compound & space group & case & method & result \\
\hline
orthorhombic NiCuO3 & Cmmm & double counting: following, bands: r2scan, kelvin: 600 & r2SCAN+DMFT at 600 K & relative DMFT spectral weight of the magnetic ions at the poorer gap edge (taken as 0 for no gap or a gap set by a wide band) 0.00 % \\
monoclinic Ac5Ge8 & C2/c & - & HSE06 & mean atomic volume 28 A^3/atom \\
tetragonal Mn11V14C10 & I4/m & - & r²SCAN & mean atomic volume 11 A^3/atom \\
monoclinic SnK3OF5 & P21 & - & r²SCAN & mean atomic volume 17 A^3/atom \\
Se4Br2 & C2 & - & r2SCAN+rVV10 & mass per unit volume 4.54 g/cm^3; decomposition energy (negative if stable) 15 meV atom⁻¹; cohesive energy Ec 2.34 eV atom⁻¹ \\
Y2Zn2TaN5 & Cmc21 & - & r²SCAN & mass per unit volume 6.58 g/cm^3; decomposition energy (negative if stable) 192 meV atom⁻¹; cohesive energy Ec 5.31 eV atom⁻¹ \\
Ta2MnB4 & Immm & - & r²SCAN & maximum local moment m_max 3.17 μ_B; net magnetization 0.00 T; unsigned degree of spin polarisation at EF 0.00 %; E(lowest non-FM order) − E(FM) -18 meV per magnetic atom \\
orthorhombic Be12Ta3C10 & Pmm2 & - & r²SCAN & mass per unit volume 6.52 g/cm^3; cohesive energy Ec 6.03 eV atom⁻¹; electronic density of states at the Fermi level N(EF) 0.111 per eV per atom \\
monoclinic MoCuO3 & P21/m & - & r²SCAN & mean atomic volume 13 A^3/atom \\
orthorhombic Al2ZnSrS5 & Pna21 & - & r²SCAN & mass per unit volume 2.70 g/cm^3; decomposition energy (negative if stable) 125 meV atom⁻¹; cohesive energy Ec 4.22 eV atom⁻¹ \\
rhombohedral Pd3Si2S6 & R-3m & - & HSE06 & calculated energy band gap 2.4 eV \\
cubic FeSc & Pm-3m & - & r²SCAN & mass per unit volume 4.92 g/cm^3; cohesive energy Ec 4.23 eV atom⁻¹; electronic density of states at the Fermi level N(EF) 1.454 per eV per atom \\